Formula; Space group; Theory; Remark; Energy relative to the I-42d structure [meV/atom]
silver gallium selenide; P-4m2, No. 115; DFT-PBEsol; -; 32.37
copper indium sulfide; P3m1, No. 156; vdW-DF2; -; 67.58
CuAu-ordered copper aluminum diselenide; P-4m2, No. 115; rVV10; -; 116.9
BeZnS2; Pmn21; DFT-r2SCAN; -; 11.88
silver aluminum selenide; P-4m2, No. 115; DFT (LDA); doubtful: it includes the strain energy of another functional's geometry; 33.09
silver indium telluride; P-4m2, No. 115; PET-MAD-S 1.6 (machine-learned potential); -; 5.86
silver aluminum sulfide; R-3m, No. 166; DFT-r2SCAN; -; 57.11
copper indium diselenide; P3m1, No. 156; DFT-r2SCAN; -; 68.01